DFT results

According to DFT-HSE06, Al8CoFeHf2 [I4/mmm, tetragonal] has a N(E) within ~0.4 eV of E_F of 0.292 states/eV per atom, a spin polarisation in the vicinity of the Fermi level of 6.16 % and a maximum local spin moment of 1.700 Bohr magnetons.

At the DFT-r2SCAN level, Ir9Cd2Mg [Imm2, orthorhombic] shows a N(E) within ~0.4 eV of E_F of 0.616 states/eV per atom, a max. Γ phonon freq. (computed cell) of 327.6 cm^-1 and an E_mix (ref. MgIr3 and CdIr3, both Imm2) of -4.675 meV atom⁻¹.

According to DFT-PBEsol, Sb4Al4NAs7 [R3m, rhombohedral] has a N(E) within ~0.4 eV of E_F of 0.339 states/eV per atom.

According to HISS+SOC, Al6Ga3ZrHf2 [Fmmm, orthorhombic] has a N(E) within ~0.4 eV of E_F of 0.231 states/eV per atom.

At the AM05 level, TiVRu2 [P4/mmm] shows a N(E) within ~0.4 eV of E_F of 1.209 states/eV per atom.

According to vdW-DF-C09, Al2AuAgLa8 [I4/mmm, tetragonal] (+4.5% shear strain between [100] and [001]) has a N(E) within ~0.4 eV of E_F of 1.035 states/eV per atom, a strain energy per atom of 5.720 meV atom⁻¹ and a shear component of the stress tensor of 1.439 GPa.

According to AM05, Ni2PtMn [I-4m2, tetragonal] has a N(E) within ~0.4 eV of E_F of 1.581 states/eV per atom, a spin polarisation in the vicinity of the Fermi level of 9.18 % and a maximum local spin moment of 3.180 Bohr magnetons.

At the HISS level, CdMg3Ge8 [R-3m, rhombohedral] shows a N(E) within ~0.4 eV of E_F of 0.175 states/eV per atom.

At the v2-sregTM level, AuPd4Cr [Pmmm, orthorhombic] shows a N(E) within ~0.4 eV of E_F of 0.995 states/eV per atom, a spin polarisation in the vicinity of the Fermi level of 35.01 % and a maximum local spin moment of 2.989 Bohr magnetons.

At the DFT-HSE06 level, Ru4Nb5Hf3 [I4/mmm, tetragonal] (+2% uniaxial strain along [001]) shows a N(E) within ~0.4 eV of E_F of 0.438 states/eV per atom.

At the AM05 level, AlWO4 [Cmmm, orthorhombic] (remark: doubtful) shows a N(E) within ~0.4 eV of E_F of 0.184 states/eV per atom.

At the DFT-HSE06 level, AgCu2Au3 [C2/m, monoclinic] shows a N(E) within ~0.4 eV of E_F of 0.219 states/eV per atom.

According to DFT-HSE06, TiAl3 [P63/mmc] has a N(E) within ~0.4 eV of E_F of 0.396 states/eV per atom.

According to DFT-PBEsol, Al3Co2Ir [P4/mmm, tetragonal] has a N(E) within ~0.4 eV of E_F of 0.401 states/eV per atom, a spin polarisation in the vicinity of the Fermi level of 9.84 % and a maximum local spin moment of 0.162 Bohr magnetons.

At the DFT-PBEsol level, InFe [Cmmm, orthorhombic] shows a N(E) within ~0.4 eV of E_F of 0.749 states/eV per atom, a spin polarisation in the vicinity of the Fermi level of -42.26 % and a maximum local spin moment of 2.082 Bohr magnetons.

At the DFT-PBEsol level, In2PSb [C2/m] shows a N(E) within ~0.4 eV of E_F of 0.447 states/eV per atom and a max. Γ phonon freq. (computed cell) of 238.0 cm^-1.